DFT results

B2GP-PLYP-D3(BJ)//ωB97X-D3(BJ) run on gas-phase dissociative electron attachment e⁻ + SiMe3(NHtBu) → SiMe2(NHtBu) + CH3⁻ (remark: not checked against measurements) finished: Eth (thermochemical, 0 K) = 3.84 eV
PBE0-D3(BJ)//ωB97X-D3(BJ) run on the gas-phase dissociative electron attachment e⁻ + α-terpinene → C10H15⁻ (SMILES C[C](C)C1=CC=C(C)CC1) + H, parent molecule: 1-isopropyl-4-methyl-1,3-cyclohexadiene (remark: not checked against measurements) finished: Eth (thermochemical, 0 K) = 2.56 eV
r2SCAN-D4//ωB97X-D3(BJ) run on gas-phase ion-pair formation e⁻ + Sn(O)Me → SnMe⁺ + O⁻ + e⁻ (remark: not checked against measurements) finished: Eth (thermochemical, 0 K) = 9.33 eV
B2GP-PLYP-D3(BJ)//ωB97X-D3(BJ) run on WHF⁺ + F + 2e⁻ channel in electron ionization of gaseous WHF2 (remark: not checked against measurements; a ground state's spin is unsure) finished: Eth (thermochemical, 0 K) = 14.15 eV
B2GP-PLYP-D3(BJ)//ωB97X-D3(BJ) run on dissociative electron capture by gaseous CH2(SiH3)2 to give SiH3CHSiH3 + H⁻, parent molecule: 1,3-disilapropane (remark: not checked against measurements) finished: Eth (thermochemical, 0 K) = 3.61 eV
CCSD(T)//ωB97X-D3(BJ) run on polar dissociation of an isolated BOCl2 molecule to BCl2⁺ and O⁻ by electron impact (remark: not checked against measurements) finished: Eth (thermochemical, 0 K) = 11.69 eV
B2GP-PLYP-D3(BJ)//ωB97X-D3(BJ) run on electron attachment to an isolated Si(SiH3)Cl3 molecule with dissociation into neutral SiCl3 and the SiH3⁻ anion (remark: not checked against measurements) finished: Eth (thermochemical, 0 K) = 2.04 eV
B2GP-PLYP-D3(BJ)//ωB97X-D3(BJ) run on gas-phase dissociative electron attachment e⁻ + SiCl3(dmae) → SiCl3⁻ + dmae, dmae: 2-dimethylaminoethoxo (remark: not checked against measurements) finished: Eth (thermochemical, 0 K) = 2.30 eV
r2SCAN-D4//ωB97X-D3(BJ) run on capture of a free electron by vapor-phase Hf(SiH3)4 with dissociation to Hf(SiH3)3⁻ + SiH3 (remark: not checked against measurements; a ground state's spin is unsure) finished: Eth (thermochemical, 0 K) = 0.78 eV
PBE0-D3(BJ)//ωB97X-D3(BJ) run on the gas-phase dissociative ionization e⁻ + Re(OH)2 → Re(OH) + OH⁺ + 2 e⁻ (remark: not checked against measurements; a ground state's spin is unsure) finished: Eth (thermochemical, 0 K) = 17.48 eV
PBE0-D3(BJ)//ωB97X-D3(BJ) run on gas-phase ion-pair formation e⁻ + ZrCl2(OMe)2 → ZrCl(OMe)2⁺ + Cl⁻ + e⁻ (remark: not checked against measurements) finished: Eth (thermochemical, 0 K) = 7.99 eV
B2GP-PLYP-D3(BJ)//ωB97X-D3(BJ) run on gas-phase dissociative ionization e⁻ + CH2(SiMe3)2 → (CH3)2SiCH2Si(CH3)3⁺ (rearranged) + CH3 + 2 e⁻, parent molecule: bis(trimethylsilyl)methane (remark: not checked against measurements) finished: Eth (thermochemical, 0 K) = 9.56 eV